crystal	symmetry	system	method	remark	result
MoRu5	Cmmm	-	SevenNet-l3i5 (machine-learned potential)	-	B$_{0}$ 319 GPa
BaYZn$_{2}$Ga$_{2}$	P$\bar{3}$m1, no. 164	-	MS1	-	D(E) averaged from about 0.2 eV below to about 0.2 eV above E$_{F}$ 0.418 states/eV per atom
Ir$_{7}$Sn	Fm$\bar{3}$m, no. 225	-	WC	doubtful: it includes the strain energy of another functional's geometry	enthalpy of formation 0.0 eV/atom
In$_{3}$Ga$_{4}$P$_{3}$Sb$_{4}$	R3m, no. 160	[0001] axis strained by +2.25%, remaining dimensions unchanged	r2SCAN	-	avg. NN distance r$_{NN}$ 2.584 Å; shortest P–X distance (X in the first shell) 2.396 Å; largest P–ligand distance in the first coordination shell 2.606 Å